First-principles data

LDA predicts that Al3GaP3As (Amm2) has an energy relative to the composition-weighted average of Ga₄P₃As and Al₄P₃As in their Amm2 forms of -2.765 meV atom⁻¹.
LDA predicts that AlGa₃P₃As (Amm2) has an energy relative to the composition-weighted average of Ga₄P₃As and Al₄P₃As in their Amm2 forms of -2.707 meV atom⁻¹.